Computed values

PET-OMat-S (machine-learned potential) gives Mo3Cr3Si2 (No. 155) an average volume per atom of 13.2 A^3/atom.